Simulation summary

* Be2H3BO5 in P1, neutral H vacancy (site 1 of 3), 33-atom cell, from the pure elements: r2SCAN+D3(BJ) energy of formation 3.4 eV